Crystal & Symmetry & Case & Theory & Remark & Result & observed \\
\hline
NbCoNiAl & F-43m & (110) surface, 10.4 Å film & hybrid DFT (HSE06) & doubtful & work function 4.52 eV & - \\
La6Co2Pd & - & (11-20) film, about 14 Å thick ({10-10} on the underlying hexagonal axes), with Y for the outermost La & MVS & - & density of states within about 0.2 eV of the Fermi level 1.096 states/eV per atom & - \\
wurtzite magnesium telluride & - & Hf_Mg center, on 1 of 18 sublattice sites & DFT (LDA) & doubtful: it includes the strain energy of another functional's geometry & substitution energy 3.32 eV & - \\
Ni18Al4GaSi & I4/mmm & - & DFT (r2SCAN) & - & density of states within about 0.4 eV of the Fermi level 0.622 states/eV per atom; spin polarisation near the Fermi level -47.59 %; largest spin moment on one atom 0.332 μB; energy of mixing from Ni9Al2Si and Ni9Al2Ga in the P4/mmm structure -4.716 meV/atom & - \\
W2CoPt4Cu & P4/mmm & Pt_W^0 center (next to 4 Cu and 8 Pt), 32 atoms/cell & DFT (r2SCAN) & - & mean outward shift of the defect site's first shell of neighbours 0.033 Å; largest shift of a host atom 0.072 Å & - \\
Ruddlesden–Popper NaLaTiO4 & - & (100) facet, d_slab = 9.4 Å & hybrid DFT (HSE06) & - & surface energy 0.90 J/m² & - \\
orthorhombic CZGS & - & W_Ge center, on 1 of 4 sublattice sites & GW (G₀W₀@HSE06) & - & calculated widest gap near the Fermi level 1.491 eV; calculated gap between filled and empty levels 1.491 eV & undoped Cu2ZnGeS4 (orthorhombic, Pmn21): band gap = 2.2 eV \\
TaRuGe & P-6m2 & (11-20) facet, d_slab = 6.4 Å & DFT (PBEsol) & - & density of states within about 0.2 eV of the Fermi level 0.903 states/eV per atom & - \\